Relaxed structures from a DFT study of vanadium (V, which isn't a vacancy) on Si's site next to interstitial H in SiC (P63mc); 4H polytype

They can include metastable forms, forms that only their symmetry keeps from distorting, and reference structures, such as a clean host or a free molecule. Many lattices were held, and may come from another functional. Learned potentials proposed many of the starting structures, and made any amorphous part.

A supercell with the defect (48 C, 1 H, 47 Si and 1 V atoms, charge -1, net moment 1 μB), relaxed in r2SCAN:
97
Lattice="9.2337 5.3311 0 -9.2337 5.3311 0 0 5.3311 10.0772" pbc="T T T"
Si 6.176 5.319 0.015
Si -1.538 8.043 0.023
Si -0.021 10.65 0.013
H -1.534 9.74 0.738
C -1.54 2.663 1.893
C 1.551 2.68 1.89
C -6.143 5.334 1.888
C -3.089 5.31 1.89
C 0.009 5.309 1.891
C 3.066 5.335 1.89
C 6.05 5.401 1.876
C -1.54 7.843 1.894
C -4.615 7.998 1.892
C 1.535 7.998 1.893
C 4.605 8.009 1.89
C 0.109 10.735 1.874
V -1.533 9.738 2.408
Si 0.017 1.793 2.531
Si -4.621 4.44 2.518
Si -1.539 4.437 2.519
Si 1.542 4.44 2.518
Si 4.604 4.452 2.527
Si -6.154 7.109 2.517
Si -3.093 7.075 2.531
Si 0.014 7.075 2.531
Si 3.077 7.109 2.519
Si 6.139 7.121 2.531
Si 1.553 9.783 2.526
C -1.538 4.441 4.415
C 1.541 4.439 4.415
C -6.155 7.104 4.413
C -3.083 7.1 4.422
C 0.006 7.099 4.422
C 3.078 7.105 4.414
C 6.155 7.11 4.423
C -4.62 9.771 4.418
C 1.543 9.771 4.418
C 4.616 9.77 4.415
C 0.002 12.441 4.423
C -1.538 9.774 4.477
Si -3.079 5.328 5.042
Si 0.001 5.328 5.043
Si 3.079 5.329 5.04
Si -7.693 7.994 5.039
Si -4.617 7.996 5.04
Si -1.538 8.006 5.035
Si 1.539 7.996 5.04
Si 4.615 7.994 5.039
Si 7.695 7.995 5.043
Si -3.068 10.652 5.037
Si -0.009 10.652 5.037
Si 3.077 10.66 5.04
C 0 5.329 6.927
C -4.617 7.998 6.926
C -1.54 7.992 6.925
C 1.538 7.999 6.926
C 4.61 7.995 6.921
C -6.157 10.662 6.926
C -3.086 10.667 6.933
C 0.008 10.668 6.934
C 3.078 10.662 6.925
C 6.154 10.66 6.926
C -1.54 13.328 6.927
C 1.545 13.326 6.921
Si -1.54 6.225 7.558
Si 1.538 6.223 7.56
Si -6.156 8.887 7.558
Si -3.077 8.889 7.557
Si -0.004 8.889 7.557
Si 3.076 8.887 7.559
Si 6.148 8.881 7.555
Si -4.62 11.553 7.561
Si -1.54 11.551 7.564
Si 1.54 11.553 7.561
Si 4.615 11.553 7.559
Si 0.006 14.212 7.555
C -1.54 6.244 9.434
C 1.539 6.226 9.44
C 6.128 8.874 9.431
C -1.54 11.56 9.45
C 4.616 11.555 9.439
C 0.028 14.205 9.43
C -6.154 8.889 9.453
C -3.079 8.89 9.454
C 0 8.89 9.454
C 3.074 8.889 9.454
C -4.621 11.552 9.456
C 1.542 11.552 9.457
Si -4.614 7.993 10.073
Si -1.539 7.998 10.074
Si 1.537 7.994 10.073
Si 4.614 7.997 10.073
Si -6.162 10.667 10.072
Si -3.074 10.668 10.073
Si -0.004 10.668 10.073
Si 3.085 10.667 10.073
Si 1.542 13.328 10.072

A supercell with the defect (48 C, 1 H, 47 Si and 1 V atoms, charge -1, net moment 1 μB), relaxed in HSE06:
97
Lattice="9.2337 5.3311 0 -9.2337 5.3311 0 0 5.3311 10.0772" pbc="T T T"
Si 6.172 5.322 0.012
Si -1.538 8.036 0.022
Si -0.017 10.653 0.011
H -1.534 9.741 0.747
C -1.54 2.664 1.893
C 1.551 2.68 1.89
C -6.143 5.335 1.889
C -3.089 5.309 1.89
C 0.009 5.309 1.891
C 3.066 5.335 1.89
C 6.052 5.401 1.874
C -1.54 7.847 1.893
C -4.615 7.998 1.893
C 1.535 7.998 1.893
C 4.604 8.009 1.89
C 0.107 10.735 1.873
V -1.533 9.742 2.405
Si 0.018 1.794 2.53
Si -4.621 4.44 2.518
Si -1.539 4.438 2.519
Si 1.542 4.441 2.518
Si 4.604 4.452 2.526
Si -6.154 7.109 2.517
Si -3.092 7.074 2.531
Si 0.013 7.075 2.53
Si 3.076 7.109 2.519
Si 6.139 7.122 2.53
Si 1.553 9.783 2.525
C -1.538 4.441 4.416
C 1.541 4.439 4.415
C -6.155 7.104 4.413
C -3.083 7.099 4.422
C 0.006 7.099 4.422
C 3.078 7.104 4.414
C 6.155 7.11 4.422
C -4.62 9.771 4.418
C 1.544 9.771 4.418
C 4.616 9.77 4.415
C 0.002 12.441 4.423
C -1.537 9.773 4.476
Si -3.079 5.328 5.042
Si 0.001 5.327 5.043
Si 3.079 5.329 5.04
Si -7.693 7.994 5.039
Si -4.617 7.996 5.039
Si -1.538 8.005 5.034
Si 1.539 7.996 5.039
Si 4.615 7.994 5.039
Si 7.695 7.995 5.042
Si -3.068 10.653 5.037
Si -0.008 10.653 5.037
Si 3.077 10.66 5.039
C 0 5.329 6.927
C -4.617 7.998 6.926
C -1.54 7.992 6.925
C 1.538 7.999 6.926
C 4.61 7.995 6.922
C -6.157 10.662 6.926
C -3.086 10.667 6.933
C 0.008 10.667 6.934
C 3.078 10.662 6.926
C 6.154 10.659 6.927
C -1.54 13.328 6.928
C 1.545 13.326 6.921
Si -1.54 6.224 7.558
Si 1.539 6.223 7.559
Si -6.156 8.887 7.558
Si -3.077 8.888 7.557
Si -0.004 8.889 7.557
Si 3.076 8.887 7.559
Si 6.148 8.881 7.556
Si -1.54 11.55 7.562
Si -4.62 11.552 7.561
Si 1.54 11.553 7.561
Si 4.615 11.554 7.558
Si 0.005 14.212 7.556
C -1.54 6.243 9.435
C 1.54 6.226 9.439
C 6.13 8.875 9.433
C -1.54 11.558 9.448
C 4.615 11.556 9.439
C 0.026 14.205 9.432
C -6.154 8.889 9.454
C -3.079 8.889 9.454
C 0 8.89 9.454
C 3.074 8.889 9.454
C -4.621 11.552 9.456
C 1.542 11.552 9.457
Si -4.615 7.994 10.072
Si -1.539 7.998 10.074
Si 1.537 7.995 10.073
Si 4.614 7.997 10.074
Si -6.162 10.667 10.072
Si -3.074 10.668 10.072
Si -0.004 10.668 10.073
Si 3.085 10.667 10.073
Si 1.541 13.328 10.073

A supercell with the defect (48 C, 1 H, 47 Si and 1 V atoms, charge -1, net moment 1 μB), relaxed in PBEsol:
97
Lattice="9.2337 5.3311 0 -9.2337 5.3311 0 0 5.3311 10.0772" pbc="T T T"
Si 6.174 5.32 0.012
Si -1.538 8.04 0.02
Si -0.02 10.65 0.012
H -1.53 9.748 0.744
C -1.54 2.664 1.893
C 1.548 2.679 1.889
C -6.146 5.333 1.888
C -3.089 5.311 1.89
C 0.008 5.311 1.89
C 3.069 5.333 1.89
C 6.064 5.39 1.878
C -1.542 7.856 1.895
C -4.617 7.998 1.893
C 1.537 7.997 1.893
C 4.607 8.005 1.889
C 0.096 10.728 1.878
V -1.53 9.736 2.424
Si 0.014 1.794 2.534
Si -4.622 4.439 2.517
Si -1.539 4.439 2.519
Si 1.542 4.44 2.518
Si 4.607 4.45 2.529
Si -6.156 7.107 2.517
Si -3.096 7.077 2.532
Si 0.016 7.078 2.53
Si 3.078 7.107 2.519
Si 6.143 7.118 2.532
Si 1.551 9.78 2.527
C -1.538 4.441 4.414
C 1.541 4.439 4.414
C -6.154 7.104 4.412
C -3.083 7.1 4.421
C 0.007 7.098 4.42
C 3.078 7.104 4.414
C 6.156 7.109 4.423
C -4.619 9.771 4.419
C 1.545 9.77 4.417
C 4.616 9.77 4.413
C 0.002 12.441 4.424
C -1.536 9.776 4.467
Si -3.079 5.328 5.041
Si 0.002 5.327 5.042
Si 3.079 5.329 5.04
Si -7.692 7.994 5.038
Si -4.616 7.997 5.04
Si -1.537 8.005 5.031
Si 1.538 7.996 5.04
Si 4.615 7.993 5.038
Si 7.695 7.995 5.043
Si -3.069 10.653 5.035
Si -0.006 10.652 5.036
Si 3.078 10.66 5.039
C 0 5.329 6.926
C -4.617 7.999 6.926
C -1.54 7.994 6.922
C 1.537 7.999 6.926
C 4.609 7.995 6.921
C -6.158 10.663 6.926
C -3.086 10.668 6.932
C 0.007 10.669 6.933
C 3.077 10.662 6.925
C 6.154 10.66 6.925
C -1.54 13.329 6.928
C 1.545 13.327 6.921
Si -1.541 6.225 7.556
Si 1.538 6.223 7.56
Si -6.156 8.887 7.559
Si -3.077 8.89 7.556
Si -0.004 8.89 7.555
Si 3.075 8.887 7.559
Si 6.148 8.882 7.555
Si -4.62 11.553 7.561
Si -1.541 11.551 7.562
Si 1.54 11.554 7.561
Si 4.615 11.554 7.558
Si 0.005 14.213 7.555
C -1.54 6.244 9.434
C 1.537 6.226 9.441
C 6.13 8.875 9.432
C -1.541 11.561 9.45
C 4.616 11.555 9.439
C 0.027 14.205 9.431
C -6.154 8.889 9.454
C -3.079 8.89 9.454
C -0.001 8.891 9.453
C 3.074 8.889 9.455
C -4.622 11.552 9.456
C 1.542 11.552 9.457
Si -4.614 7.993 10.072
Si -1.539 7.999 10.074
Si 1.536 7.994 10.073
Si 4.613 7.997 10.074
Si -6.163 10.666 10.073
Si -3.075 10.669 10.072
Si -0.004 10.669 10.073
Si 3.086 10.666 10.073
Si 1.542 13.328 10.073

A supercell with the defect (48 C, 1 H, 47 Si and 1 V atoms, charge -1, net moment 1 μB), relaxed in RPBE:
97
Lattice="9.2337 5.3311 0 -9.2337 5.3311 0 0 5.3311 10.0772" pbc="T T T"
Si 6.175 5.319 0.012
Si -1.538 8.042 0.021
Si -0.02 10.65 0.011
H -1.532 9.745 0.735
C -1.54 2.663 1.893
C 1.55 2.68 1.889
C -6.144 5.334 1.888
C -3.089 5.309 1.89
C 0.009 5.309 1.89
C 3.067 5.334 1.89
C 6.054 5.397 1.877
C -1.541 7.846 1.894
C -4.616 7.998 1.893
C 1.536 7.998 1.893
C 4.605 8.007 1.889
C 0.105 10.733 1.876
V -1.532 9.737 2.42
Si 0.016 1.795 2.533
Si -4.622 4.439 2.518
Si -1.539 4.438 2.519
Si 1.542 4.44 2.519
Si 4.604 4.451 2.529
Si -6.155 7.108 2.517
Si -3.096 7.075 2.532
Si 0.016 7.075 2.53
Si 3.077 7.108 2.519
Si 6.14 7.121 2.532
Si 1.553 9.781 2.527
C -1.538 4.441 4.414
C 1.541 4.439 4.414
C -6.155 7.104 4.412
C -3.083 7.1 4.421
C 0.006 7.099 4.421
C 3.077 7.104 4.414
C 6.155 7.109 4.423
C -4.62 9.771 4.419
C 1.544 9.771 4.418
C 4.616 9.77 4.414
C 0.002 12.441 4.423
C -1.537 9.775 4.475
Si -3.079 5.328 5.041
Si 0.001 5.327 5.042
Si 3.078 5.329 5.04
Si -7.692 7.994 5.038
Si -4.616 7.996 5.04
Si -1.538 8.005 5.033
Si 1.539 7.996 5.04
Si 4.615 7.994 5.038
Si 7.695 7.995 5.043
Si -3.069 10.653 5.037
Si -0.006 10.652 5.037
Si 3.078 10.66 5.039
C 0 5.329 6.926
C -4.617 7.999 6.926
C -1.54 7.993 6.924
C 1.537 7.999 6.926
C 4.609 7.995 6.921
C -6.157 10.663 6.926
C -3.087 10.668 6.934
C 0.008 10.669 6.934
C 3.078 10.662 6.926
C 6.154 10.66 6.926
C -1.54 13.329 6.927
C 1.545 13.327 6.92
Si -1.541 6.224 7.557
Si 1.538 6.223 7.56
Si -6.156 8.887 7.559
Si -3.077 8.889 7.556
Si -0.004 8.89 7.556
Si 3.075 8.887 7.559
Si 6.147 8.881 7.555
Si -4.62 11.553 7.562
Si -1.541 11.551 7.563
Si 1.54 11.554 7.562
Si 4.615 11.554 7.559
Si 0.006 14.212 7.555
C -1.54 6.245 9.433
C 1.537 6.225 9.44
C 6.128 8.874 9.431
C -1.541 11.561 9.45
C 4.617 11.555 9.439
C 0.028 14.204 9.429
C -6.154 8.889 9.454
C -3.079 8.89 9.454
C -0.001 8.891 9.453
C 3.074 8.889 9.455
C -4.622 11.552 9.456
C 1.543 11.552 9.457
Si -4.614 7.993 10.072
Si -1.539 7.999 10.074
Si 1.536 7.994 10.072
Si 4.613 7.997 10.074
Si -6.163 10.666 10.072
Si -3.074 10.669 10.072
Si -0.004 10.669 10.072
Si 3.086 10.667 10.073
Si 1.543 13.328 10.073
